Computed values

Formula; Space group; System; measured; Theory; Remark; Result
PbAs₂O₄ (lead metaarsenite); P2₁/c; -; PbAs2O4 (phase not stated): density = 5.85 g/cm³ (298 K); r2SCAN; -; "ρ 5.73 g/cc; energy relative to competing phases -18 meV per atom; cohesive energy Ec 4.19 eV atom⁻¹"
CdC₅N₄H₅Cl₃; P2₁/c; -; -; r2SCAN+U, scaled to measurement; -; r²SCAN+U emission energy Eem of Mn²⁺ 1.87 eV
UFe₄Al₈ (110); I4/mmm; -; -; r2SCAN; -; surface formation energy 1.8 J m⁻²
Sr₁₆RuSi₇O₃₂; P1; -; -; r2SCAN0; -; calculated band gap 4.0 eV
SrMnGe₂O₆ (111̄); C2/c; -; -; r2SCAN; -; surface formation energy 0.9 J m⁻²
Cd₂SiO₄ (cadmium orthosilicate); Pnma; (210) surface; -; r2SCAN; -; ionization energy 6.6 eV
defect chalcopyrite mercury gallium sulfide; -; -; band gap = 2.84 eV (single crystal, photoelectric measurements); G0W0 from r2SCAN; -; calculated QP gap at the G0W0 level 3.03 eV
ZnSnO2; C2/m; -; -; HSE06; -; calculated band gap 2.4 eV
Ti₄V₇MoO₂₈; R3; -; -; r2SCAN; -; calculated band gap 0.0 eV
LaAu₄Ge₂ (130); Cmmm; -; -; r2SCAN; -; surface formation energy 0.8 J m⁻²
Tb₂TeS; R3m; -; -; r2SCAN; -; ΔHf -2.0 eV atom⁻¹
C15b GdMgNi₄; -; -; -; r2SCAN; -; ΔHf -0.3 eV atom⁻¹
Lu3PbC2; P63/mmc; -; -; r2SCAN, for its lowest face; -; "E_surf 1.03 J m⁻²; workfunction ϕ 3.96 eV"
PrCrThN₃; Imm2; -; -; r2SCAN+rVV10; 4f moments left out; magnetic moment per atom 0.0 Bohr magnetons per atom
SrSn₂Br₆ (201); C2/m; -; -; r2SCAN+rVV10; -; "E_vac − E_CBM (semilocal DFT) 3.90 eV; VBM depth below vacuum (semi-local functional) 6.90 eV"
BaSrLaBiO₆; P1̄; -; -; an optimally tuned hybrid (PBE-based); -; "tuned short-range exact-exchange mixing parameter 21.4 %; spatial spread of the Wannier orbital on which the hybrid functional is tuned 1.32 Å²"
Nb₃Ge (triniobium germanide); P4₂/n; -; -; r2SCAN; -; bulk modulus 185 GPa
Nb₂VC₂ (101); C2/m; -; -; r2SCAN; -; WF 3.6 eV
Ag₂CuAsSe₄; I4̄; -; -; r2SCAN+rVV10; -; ΔHf -0.1 eV atom⁻¹
Y₄O₄S₃; Amm2; -; -; DD-r2SCANH with spin-orbit coupling; -; DD-r²SCANH direct–fundamental gap difference Eg,dir − Eg 0.00 eV
Y₅Ge₂Sb₂; Cmce; -; -; r2SCAN+rVV10; -; ΔHf -1.2 eV atom⁻¹
C4N6; Cmce; -; -; r2SCAN; -; bulk modulus 6 GPa
Ba₇Mg₂Mn₃V₂O₂₀; R3̄m; -; -; r2SCAN+U; -; "ρ 5.54 g/cc; energy relative to competing phases 9 meV per atom"
Zn8SbO5(BO3)2(OH)3; C2; -; -; r2SCANh; -; atomic volume 13 Å³ per atom